Simulation summary

At the rev-vdW-DF2 level, a substitutional Hf atom in the top layer of Nb(110) (remark: this method missed its lab check on pure metals) shows a Hf_Nb defect formation energy with chemical potentials from solid Hf and solid Nb of -0.19 eV and a seg. energy (ref. like site at depth 4.6 Å, negative favors this site) of -0.41 eV.
At the r2SCAN with a full core hole level, an O atom (neighbours Ga at 1.92 Å (which has 4 O), In at 2.19 Å (5 O), In at 2.23 Å (5 O), Zn at 2.23 Å (4 O); 3.85 Å from the defect) at an O vacancy (charge 0; the missing O was bonded to 2 Ga and 1 Zn; nearest metals Ga at 2.1 Å, Ga at 2.4 Å, Zn at 2.6 Å, In at 3.6 Å and In at 3.6 Å) in underdense amorphous InGaZnO4 of density 4.75 g/cm³ (1 eV line broadening, absolute energy scale set by the measured peak of ZnO) (remark: such values missed their lab check; a learned potential made the glass) shows an onset energy of the oxygen K-edge NEXAFS spectrum at the 0.25 Mb level of 531.73 eV, an absorption-weighted mean photon energy ⟨E⟩ at the O K edge from 528 to 548 eV of 538.35 eV, a location of the 1st of 4 maxima in the O K-edge absorption cross-section of 534.1 eV, an O K-edge XAS peak position (peak 2 of 4) of 537.4 eV, an E_peak (O K-edge absorption, peak 3 of 4) of 539.0 eV and an energy position of peak 4 of 4 in the O K-edge X-ray absorption near-edge structure of 545.9 eV.
According to PBE0-D3(BJ)//ωB97X-D3(BJ), dissociative electron ionisation of isolated W(CO)(N2) (products: W(N2), CO⁺, 2 e⁻) (remark: not checked against measurements; includes a large, rough spin-orbit shift; a ground state's spin is unsure) has a thermochemical threshold E_th(0 K) of 15.79 eV.
At the LC-ωPBE-D3(BJ)/SMD//B3LYP-D4 level, the aqueous reaction of water with the SiCN model cluster Si(CH3)3-NHSiH3 that breaks the Si–N bond (in neat water with 3 additional explicit waters, direct route without adduct formation) (remark: this method missed its lab check; the change with temperature is unreliable; ωB97M-V's Si-N barriers are far below those from measured etch rates) shows a log10 of the reaction rate per bond in 1/s from the Eyring equation for pure water at 80 °C of -6.4 and a log10 of the reaction rate per bond in 1/s from the Eyring equation for pure water at 160 °C of -4.4.
At the PBEsol ΔSCF on r2SCAN+rVV10 geometries level, a Cl atom (in Cl3Hf; bonded to Hf; one of 3 alike) of reacted HfCl4 (split into Cl3Hf (on O) and Cl (on Si)) on dehydrated amorphous SiO2 surface exposing strained silicon atoms and bearing 1.4 free OH groups per square nanometer (surface concentration Γ = 0.69 nm⁻²) (remark: its lab check passed, but had no case like this; one small patch, and a learned potential made the glass; the surface is metastable, as it has a lower form; other products may be lower) shows a Cl 2p3/2 binding energy (referenced to the vacuum level of the adsorbate-free surface, calibrated to one measured line) of 205.38 eV.
According to r²SCAN, an O atom (bonded to 4 In; 2.78 Å from the defect) at an O vacancy (charge +2; the missing O was bonded to 4 In; nearest metals In at 2.2 Å, In at 2.5 Å, In at 2.9 Å, In at 3.0 Å and In at 3.6 Å) in amorphous In2O3 (remark: such values missed their lab check; a learned potential made the glass; the sign means little, as η is near 1) has a ¹⁷O quadrupolar coupling constant C_Q of 2.62 MHz and an asymmetry parameter η of the electric field gradient tensor of 0.95.
According to RPBE on r2SCAN geometries, Ga migration by the vacancy mechanism in TiAl3 in I4/mmm (on Al's site, paired with a vacancy of Al) (remark: not checked against measurements) has a binding energy of the solute–vacancy pair (positive values mean binding) of 0.02 eV.
According to rev-vdW-DF2, MeCpH adsorbed on Ru(0001) (MeCpH: 1-methylcyclopentadiene) (remark: this method missed its lab check) has an E_ad (negative = bound) of -2.40 eV and a formation energy with CH4(g) and H2(g) as reference states of 4.07 eV.
At the rev-vdW-DF2 level, SiH3F* → SiH2F* + H* on the Si-terminated CoSi2(111) surface (remark: this method missed its lab check) shows an E_a from the adsorbed reactant of 0.45 eV and a transition-state energy referenced to the vapour-phase reactant of 0.19 eV.
At the RPBE//rev-vdW-DF2 level, the reaction C2* → 2 C* on N-terminated ε-TaN(10-11) (remark: a much lower path may exist) shows an E_a from the adsorbed reactant of 3.19 eV.
According to r2SCAN+rVV10, the reaction HfCp(NMe2)3 → C11H22HfN3* + H* (by C-H scission; HfCp(NMe2)3 = (cyclopentadienyl)tris(dimethylamido)hafnium) at a full inhibitor layer of acetic acid (bound by AcOH → C2H3O2* + ½ H2; 6.7 per nm²), less one molecule per cell, on pristine Cu(111) (lateral cell area: 1.48 nm²) (remark: not checked against measurements; an unconfirmed saddle) has an E_TS relative to the separated reactants of 0.45 eV, an activation energy from the adsorbed state of 1.21 eV and an inhibitor-induced shift in transition-state energy (inhibited minus uninhibited surface, each at its best site) of 1.10 eV.
At the ωB97M-V//ωB97X-D3(BJ) level, gaseous WF(OH)⁻ (quartet, anion of: fluoro(hydroxo)tungsten) (remark: the doublet is spin-contaminated, so the true gap may differ much) shows a ΔE_elec (doublet − quartet) of 0.38 eV.
At the PBEsol level, the perovskite modification of BaTiO3 ((001) thin film commensurately strained to SrMoO3, film space group Cm) (remark: not checked against measurements) shows a strain energy with respect to the stress-free structure of 4.2 meV per formula unit, a ⟨σ_∥⟩ (tension positive) of -1.2 GPa and a biaxial misfit strain (+ tensile, − compressive) of -0.98 %.
According to HSE06 on r2SCAN geometries, an O atom (bonded to 1 Ga and 2 Zn; to 1 Ga and 3 Zn without the defect; 3.53 Å from the defect) at interstitial H (charge +1; as a hydroxyl; nearest metals Zn at 2.3 Å, Zn at 2.6 Å, Zn at 2.6 Å, In at 2.7 Å and In at 2.8 Å) in a-InGaZnO (In:Ga:Zn = 1:1:2) (remark: such values missed their lab check; a learned potential made the glass) has a ¹⁷O quadrupolar coupling constant C_Q of -5.81 MHz.
At the optB88-vdW//rev-vdW-DF2 level, the SiIOH* → OH* + SiI* step on ruthenium/silicon-terminated CsCl-type RuSi(110) (remark: not checked against measurements) shows a reaction energy relative to isolated adsorbed species, without coadsorbate interactions of 0.64 eV.
At the HSE06 level, an O vacancy near the interface of amorphous SiO2 on amorphous InGaZnO4 (1.2 Å into the amorphous InGaZnO4 from interface 2, at a site bonded to 3 In) (remark: one site in one model; a metastable level; the glass itself may hold the carrier; includes a wider rearrangement of the stack; not converged with the cell's size; a lower structure may be missing; this method missed its lab check; includes rebonding) shows an ε_vert(+1→+2) − E_VBM(a-InGaZnO4) of 0.73 eV, a reorganisation energy released in charge state +2 after vertical charge transition from +1 of 1.74 eV and a ΔQ (+2/+1) of 23.5 amu^½ Å.